First-principles data

According to r2SCAN+rVV10, Zr5CuBi3 (space group P63/mcm) has a net magnetic moment of 0.00 μB per atom.
According to HSEsol, BaYAgSe3 (space group Cmcm, #63) has a net magnetic moment of 0.00 μB per atom.
At the r2SCAN level, Zr2Nb2C3 (space group C2/m, #12) shows a net magnetic moment of 0.00 μB per atom.
At the HSE06 level, honeycomb layered Na3Co2SbO6 (remark: the magnetic order is undecided) shows a net magnetic moment of 0.00 μB per atom.